We ran RPBE//rev-vdW-DF2 on the elementary step COH* + * → OH* + C* on Rh(111) and found that its intrinsic activation energy of the surface step, from the adsorbed reactant is 1.79 eV. We ran r2SCAN+rVV10//rev-vdW-DF2 on the fragmentation of cyclo[C(CH$_{2}$CH$_{3}$)(SiCl$_{2}$)CHCHCHCH] into EtCp and SiCl$_{2}$ (all species adsorbed) on the (100) plane of delta-phase Ni$_{2}$Si (Ni termination, axes ordered b < a < c) (remark: the same calculation in rev-vdW-DF2 missed its lab check) and found that its intrinsic activation energy of the surface step, from the adsorbed reactant is 1.48 eV. When the reaction Ti(CH3CH(CH3)O)* → Ti* + CH3CH(CH3)O* on Al-terminated Al3Ti(110) is calculated with rev-vdW-DF2 (remark: this method missed its lab check; the program warned about an electronic state), the intrinsic activation energy of the surface step, from the adsorbed reactant is 0.97 eV. When the reaction tmm* → CH2C(CH)CH2* + H* on Ru/Si-terminated CsCl-type RuSi(110) (tmm: trimethylenemethane) is calculated with r2SCAN+rVV10//rev-vdW-DF2 (remark: the same calculation in rev-vdW-DF2 missed its lab check), the intrinsic activation energy of the surface step, from the adsorbed reactant is 1.05 eV.